| Formula | Symmetry | System | Functional | Remark | Result |
|---|---|---|---|---|---|
| MoPbO$_2$ | C2/m, No. 12 | - | r²SCAN+rVV10 | - | B$_0$ 111 GPa |
| Cu$_2$PbTe$_3$ | Imm2, No. 44 | same cell size and shape as Cu$_2$SnTe$_3$ | DFT-PBEsol | without LO-TO splitting | highest optical phonon frequency at Γ 200 cm^-1 |